Task: estimate the evGW0@r2SCAN result for NaFeO6I [P312].
Answer: computed energy band gap 2.31 eV

Task: estimate the HSEsol result for In3GaTe2Se2 [Cm].
Answer: computed energy band gap 0.90 eV

Task: estimate the OFR2 result for spinel ZnGa2O4 [Fd-3m] (under uniaxial strain of -1.5% in the [111] direction, other dimensions fixed).
Answer: computed energy band gap 2.65 eV

Task: estimate the N12-SX result for ordered Cd0.5Hg0.5Se0.75Te0.25 [P3m1].
Answer: computed energy band gap 0.23 eV

Task: estimate the QSGW result for InAl2As2Sb [P3m1].
Answer: computed energy band gap 1.53 eV

Q: What does M06-2X give for hexagonal ZnS (+2% equibiaxial strain in (10-10), other strain components zero)?
A: The computed energy band gap is 5.85 eV.
When unstrained ZnS (2H, P63mc) is measured, the band gap is 3.91 eV (2 K, gap at Gamma).

Task: estimate the HSE06 hybrid DFT result for Mo5RuPtAl [Pmm2].
Answer: computed energy band gap 0.00 eV

Task: estimate the DFT (PBEsol) result for SrCaPt3Zn [R3m].
Answer: computed energy band gap 0.00 eV

Q: What does CAM-B3LYP give for ordered Cd0.5Zn0.5In2O4 [F-43m]?
A: The computed energy band gap is 5.69 eV.

Task: estimate the GW (G0W0 from HSE06) result for Mg3Zn3S4Se2 [P4mm] (with the lattice vectors of Mg3Cd3S4Se2).
Answer: computed energy band gap 1.59 eV

Q: What does r2SCAN meta-GGA give for RhPdAg4 [Pmmm]?
A: The computed energy band gap is 0.00 eV.

Q: What does HSE06 hybrid DFT give for Ga2Al2BP5 [R3m] (+1.5% biaxial strain in the (10-10) plane, other dimensions held)?
A: The computed energy band gap is 1.54 eV.

Q: What does M06-2X give for BaSrAuSb [F-43m]?
A: The computed energy band gap is 2.68 eV.

Task: estimate the r2SCAN meta-GGA result for InVO4 [I41/a] (with the lattice vectors of ScVO4).
Answer: computed energy band gap 2.13 eV

Q: What does optB86b-vdW give for WS2 [R-3m]?
A: The computed energy band gap is 0.00 eV.
Experimentally, WS2 (P63/mmc) has a band gap of 1.35 eV (indirect, bulk).

Q: What does HSE06 hybrid DFT give for SrLa2SnO6 [R3] (with the lattice vectors of CaLa2SnO6)?
A: The computed energy band gap is 5.56 eV.